{"compound": "SiH3Cl(ads) → SiH2Cl(ads) + H(ads) on TiSi2(111) (C54 phase, Si termination, Cl precoverage 10.3 nm⁻²)", "system": "simulation cell of 1.36 nm² in the surface plane", "method": "harmonic transition-state theory on rev-vdW-DF2", "remark": "this method missed its lab check on clean surfaces' barriers; the surface itself rearranges; the layer rearranges into a lower form than its reference; an adsorbed state may be short-lived; the layer has a lower arrangement that the search missed; counts from the reactant's rearranged layer; the top may be too high, as its layer is in a higher form than the reactant's; may include a further rebuilding of the surface", "log₁₀(k_−1/s⁻¹), reverse step, per site with θ = 1 for each reacting adsorbate, T = 300 °C": -0.5}
{"compound": "the reaction SiH2F* → SiHF* + H* on Si-terminated NbSi2(10-12)", "method": "harmonic transition-state theory on optB88-vdW//rev-vdW-DF2", "remark": "the same calculation in rev-vdW-DF2 missed its lab check on barriers; the surface itself rearranges; further bonds break past the saddle", "log₁₀(k_−1/s⁻¹), reverse step, per site with θ = 1 for each reacting adsorbate, T = 300 °C": 7.6}
{"compound": "scission of CH3CH* into CH3C* and H* on the (011) face of PtSi terminated by Si (axes b < a < c)", "method": "harmonic transition-state theory on r2SCAN+rVV10//rev-vdW-DF2", "remark": "the same calculation in rev-vdW-DF2 missed its lab check on barriers; the surface itself rearranges", "log₁₀(k_−1/s⁻¹), reverse step, per site with θ = 1 for each reacting adsorbate, T = 300 °C": 1.1}
{"compound": "elementary step MoO2I2* + Al* → MoO2I* + AlI* on Mo(110)", "method": "harmonic transition-state theory on RPBE//rev-vdW-DF2", "remark": "a bond is so stretched that an adsorbate may be little more than its pieces", "log₁₀(k_−1/s⁻¹), reverse step, per site with θ = 1 for each reacting adsorbate, T = 300 °C": 6.9}